DFT results

Formula; Symmetry; System; Method; Remark; Result
Sn3C2Ge; Imm2; -; DFT-PBEsol; -; B_0 94 GPa
TaPd₂; Cmcm; -; DFT-HSE06; doubtful; density of states within about 0.4 eV of the Fermi energy 0.331 states/eV per atom
Pb₃Sn₃Se₂Te₄; C2/m; (010) in-plane biaxial strain of -1.5%; DFT (LDA); doubtful: the gap is so narrow that the bands may be crossed or inverted; calculated E_g 0.08 eV
RbHgInBr6; P312; on the lattice of CsHgInBr6; DFT-HSE06; doubtful: a control may not isolate what it is meant to, or may not be quite as described; calculated E_g 3.29 eV
In₄NPAs₂; P4̄m2; -; DFT-r2SCAN; -; cell volume per atom 24.0 Å³/atom
CsRbMg₂P₂; P4mm; -; DFT-PBEsol; without LO-TO splitting; ω_max(Γ) 331 1/cm
CdSbS₂Br; C2/m; -; r²SCAN+rVV10+SOC; -; calculated E_g 1.83 eV
La₂Lu₃ZrGa₄; C222; -; DFT (LDA); -; density of states within about 0.4 eV of the Fermi energy 0.959 states/eV per atom